Simulation summary

We ran r2SCAN meta-GGA on tetragonal In [I4/mmm, No. 139] (body-centred tetragonal structure, in tension along [001], other stresses relaxed) (remark: in r2SCAN the structure is unstable, or nearly so, even before it's strained) and found that its smallest indium–indium separation at maximum stress between atoms that were neighbours at zero strain is 3 Å and its length of the longest original In–In bond at the stress maximum is 4.12 Å.